Computed values

| formula | symmetry | system | functional | remark | result |
|---|---|---|---|---|---|
| monoclinic HfO2 | P21/c | Al on Hf's site next to Nb on Hf's site, charge +1, spin 1/2, about C1 symmetry, nucleus: Hf with 7 O at 2.03 to 2.32 Å, 2.32 Å from the atom with the most spin | DD-PBE0 on HSE06 geometries | a lower, rearranged state exists; the isotropic part lacks core polarization | ¹⁷⁷Hf Fermi contact hyperfine interaction -13.6 MHz; ¹⁷⁷Hf dipolar HFC A_dip (A∥ = A_iso + 2A_dip) -0.74 MHz |
| B- and P-doped silica glass with B:P:Si = 3:2:14 (simulated as Si28B6P4O75) | - | reaction P-O + HCl → P-Cl + H-O of one molecule with one P-O bond, attack on P with 4 O ligands, at one bond of length 1.57 Å selected for a low TS, leaving O attached to 1 P and 1 Si at 151° relative to the bond | r²SCAN+rVV10 | the glass is a bond-switching model | ΔZPE of the pre-reaction complex (vs. free molecule + bare glass) 0.05 eV; ZPVE contribution to the reaction energy ΔEr (w.r.t. the gas-phase reactant and guest-free glass) 0.14 eV |
| •In≡P2O dangling bond with an added F, near the HfO2/InP(001) interface with In termination | - | 1.0 Å into InP from its cation-terminated (001) underside, which forms interface 2 with HfO2 | HSE06 hybrid DFT | one site in one model; the site was built around H, so may be tight; a lower structure may be missing; the passivant doesn't stay bonded at the defect; the defect moves or rebonds away from this site; its depth differs with its charge; not checked against measurements | binding energy with respect to free atomic fluorine (positive if favorable) for a Fermi level at the InP valence band edge 4.65 eV; F binding energy relative to the gas-phase atom (positive when bound, EF midway between the VBM and CBM of InP) 3.99 eV |
| gaseous Co(EtCp)(OH)⁻ | - | triplet, anion of: (ethylcyclopentadienyl)(hydroxo)cobalt | ωB97X-D3(BJ) | - | minimum center–ligand bond length r(Co–C) 2.193 Å; maximum Co–C distance (central atom to ligand) 2.216 Å; Co–O distance 1.888 Å; EtCp-Co-O angle 176 degrees |
| clean tungsten (110) surface | - | reaction TiCl3* → TiCl2* + Cl* (further dissociation; following TiCl4 → TiCl3* + Cl*; the grafted Ti is bonded to four W of the surface), surface cell area 1.13 nm² | r²SCAN+rVV10 | not checked against measurements; no saddle was found; the starting surface has a lower form | activation barrier from the start of the path 0.00 eV; energetic span of the reaction path (largest rise from any state to a later one) 0.05 eV |
| loss of one H atom from adsorbed NH3 to the Ru(0001) surface, leaving NH2* and H*, at a CO precoverage of 9.8 per nm² | - | 1.02 nm² surface supercell | harmonic transition-state theory on r²SCAN+rVV10//rev-vdW-DF2 | the same calculation in rev-vdW-DF2 missed its lab check on clean surfaces' barriers; any barrier to entering the layer is left out | log₁₀ of the reaction probability per gas-surface collision at 300 °C, without blocking by the layer -2.0 |
| bare aluminum (111) substrate | - | band of the Al-C stretch of C bonded to Al and O (one mode per cell) at the reacting site after the step Ru(dmbd)(CO)3 → Ru(dmbd)(CO)2* + CO* (dmbd = 2,3-dimethylbutadiene), 1.1 nm² supercell | rev-vdW-DF2 | such values missed their lab check in r2SCAN+rVV10; the product may have lower forms | band position (harmonic approximation) 392 cm-1 |
| Cl_O in amorphous In-Ga oxide (In:Ga = 2:1) | - | O site, originally CN = 4 with r(Ga–O) = 1.87, 1.89 Å and r(In–O) = 2.41, 2.47 Å | HSE06 (relaxed in HSE06) | a learned potential made the glass; not checked against measurements; one site in one model; one of its charges may have a lower form; includes a lasting rearrangement of the glass | (+/-) defect level below the bottom of the conduction band -0.84 eV |
| gaseous WCl3(NH2) | - | name: amidotrichlorotungsten | G0W0@ωB97X-D3(BJ)//ωB97X-D3(BJ) | not checked against measurements | BE of occupied level 13 (levels counted from the highest, degeneracies grouped) 13.8 eV; BE of occupied level 14 (levels counted from the highest, degeneracies grouped) 14.0 eV; BE of occupied level 15 (levels counted from the highest, degeneracies grouped) 15.2 eV; BE of occupied level 16 (levels counted from the highest, degeneracies grouped) 17.7 eV; BE of occupied level 17 (levels counted from the highest, degeneracies grouped) 24.6 eV; BE of occupied level 18 (levels counted from the highest, degeneracies grouped) 24.9 eV |
| amorphous 1:1:2 indium-gallium-zinc oxide | - | Zn atom (bonded to 4 O; 3.38 Å from the defect) at an O vacancy holding one H (charge +1; as H on metal; the missing O was bonded to 1 Ga and 2 Zn; nearest metals Ga at 1.9 Å, Zn at 1.9 Å, Zn at 2.5 Å, Ga at 3.3 Å and Zn at 3.4 Å) | LAK on r²SCAN geometries | such values missed their lab check; a learned potential made the glass | zinc-67 quadrupolar coupling C_Q 34.1 MHz |
| monoclinic Ga2O3 | - | gallium vacancy next to a tin dopant on a gallium site, charge 0, spin 1, on the Ga site with 4 O at a mean 1.84 Å and the Ga site with 4 O at a mean 1.84 Å, about C2h symmetry, nucleus: Ga with 6 O at 1.92 to 2.08 Å, 1.98 Å from the atom with the most spin, mean of 4 alike | PBEsol on HSE06 geometries | the isotropic part lacks core polarization | ⁶⁹Ga isotropic hyperfine coupling -46.8 MHz; anisotropic part (A∥ − a_iso)/2 of the ⁶⁹Ga hyperfine interaction -0.17 MHz |
| hexagonal Ti3SiC2 | P63/mmc | Na_i diffusion | r2SCAN meta-GGA | - | Q_Bader(Na), lowest-energy state 0.69 e; m_Na, lowest-energy state 0.08 μB; relaxation volume in the lowest-energy state 17.1 Å^3; shortest Na–Ti interatomic distance in the most stable configuration 2.77 Å; shortest Na–Si interatomic distance in the most stable configuration 2.97 Å; shortest Na–C interatomic distance in the most stable configuration 3.55 Å |
| diamond(001)-2×1 with the rest of the surface covered by H | - | reaction SiH3* → SiH3(g) (desorption of a radical) at a surface C atom, neighbouring C capped by H, 1.01 nm² simulation cell | ωB97M-V//r²SCAN+rVV10 | not checked against measurements | energy cost of desorption 3.94 eV |
| the reaction Al(C2H5)2(Cp)* → Al(C2H5)(Cp)* + C2H5* on Al/Co-terminated CoAl(110) | - | - | harmonic transition-state theory on RPBE//rev-vdW-DF2 | an adsorbate's ring lies on the surface, and has nearly left its metal; the program warned about an electronic state | log10(kf/s⁻¹) at 200 °C 12.5; log10(kf/s⁻¹) at 300 °C 12.5; log10(kf/s⁻¹) at 400 °C 12.6; log10 kb (s⁻¹ per site, unit coverages) at 300 °C 8.3 |
| gas-phase dissociative electron attachment e⁻ + Y(vinyl)3 → Y(vinyl)2 + C2H3⁻ | - | - | PBE0-D3(BJ)//ωB97X-D3(BJ) | not checked against measurements | reaction threshold energy from thermochemistry at 0 K 2.84 eV |
| the reaction Al(N(CH3)2)3Cl* → Al(N(CH3)2)3* + Cl* on Al-terminated Ni2Al3(10-11) | - | - | rev-vdW-DF2 | - | Al–Cl distance in the transition state, breaking bond 2.49 Å; rigid-slab imaginary frequency at the first-order saddle point, given as a positive number 36 cm-1; net adsorbate charge at the transition state from Bader analysis -1.28 e; E_ZPE(TS) − E_ZPE(IS) -0.08 eV |